Compound	Space group	Theory	Result
C$_2$H$_{11}$N$_9$O$_8$	Cc, monoclinic	r2SCAN+rVV10	electron density-of-states effective mass 21 m_0; effective density of states at the conduction band edge at 300 K 2.4e+21 cm⁻³; energy of the next conduction band above the lowest one 0.00 eV; hole effective mass 17 m_0; density of states effective mass of holes 14 m_0; N$_V$ (300 K) 1.4e+21 cm⁻³
NaAuGe	Imm2, orthorhombic	DFT (r2SCAN)	real permittivity ε′ at 633 nm 3.1; imaginary part of the dielectric function at 633 nm 16
Ca$_2$Ir$_3$ZnSi$_4$	P$\bar{4}$m2, tetragonal	DFT (r2SCAN)	interband ε$_2$ at 0.5 eV 70; interband ε$_2$ at 0.75 eV 63; interband ε$_2$ at 1 eV 42; interband ε$_2$ at 1.25 eV 36; interband ε$_2$ at 1.5 eV 26; interband ε$_2$ at 2 eV 12
Ba2Pt3AgGe4	P-4m2	DFT (r2SCAN)	bulk modulus B$_0$ 93 GPa
CsCuAlF6	Imma	DFT (r2SCAN)	closest Al–F contact distance 1.79 Å; closest Cu–F contact distance 1.90 Å; closest Cs–F contact distance 3.04 Å
Ce2(SeO3)3	Pnma	r2SCAN+U	energy above hull (E$_{hull}$) 0.0 meV/atom; calculated density 5.20 g/cc
Cu$_2$MgTe$_3$	P2$_1$/m, monoclinic	hybrid DFT (HSE06)	theoretical energy band gap 0.00 eV
NaCaMgCrSi$_4$O$_{12}$	C2, monoclinic	hybrid DFT (HSE06)	theoretical direct gap E$_g$^dir 5.14 eV
Sr$_3$RhPd	P2$_1$/c, monoclinic	DFT (r2SCAN)	average Bader volume of Sr 23.9 Å^3; average Bader volume of Rh 41.1 Å^3; average Bader volume of Pd 43.7 Å^3
Pt$_3$IrTe$_8$	C2/m, monoclinic	r2SCAN+rVV10	occupation n_5p per Te atom 4.1; mean energy of the filled tellurium 5p states measured from the Fermi level -3.78 eV
ZnGa$_2$Al	P4/mmm, tetragonal	DFT (r2SCAN)	occupation n_3d per Zn atom 10; mean energy of the filled zinc 3d states measured from the Fermi level -7.93 eV; occupation n_4s per Ga atom 1.3; mean energy of the filled gallium 4s states measured from the Fermi level -5.89 eV; occupation n_4p per Ga atom 2.3; mean energy of the filled gallium 4p states measured from the Fermi level -4.42 eV
YMgPt2P2	P63/mmc	DFT (r2SCAN)	DOS(E$_F$) 0.31 per eV per atom
SrPtSb$_2$	P2$_1$/m, monoclinic	r2SCAN+rVV10	maximum ρλ over the transport axes 49.9 ×10⁻¹⁶ Ω m²
Cs$_4$Mn$_3$Cl$_{10}$	I4/mmm, tetragonal	r2SCAN+U+rVV10	electron density-of-states effective mass 1.6 m_0; effective density of states at the conduction band edge at 300 K 4.9e+19 cm⁻³; energy separation to the next conduction band of the same spin 0.01 eV; hole effective mass 5.7 m_0; density of states effective mass of holes 4.8 m_0; N$_V$ (300 K) 2.7e+20 cm⁻³
SrPd$_3$Si	Imma, orthorhombic	DFT (r2SCAN)	formation energy per atom -0.71 eV atom⁻¹
La$_2$Te$_2$S	Ibam, orthorhombic	r2SCAN+rVV10	formation energy per atom -2.04 eV atom⁻¹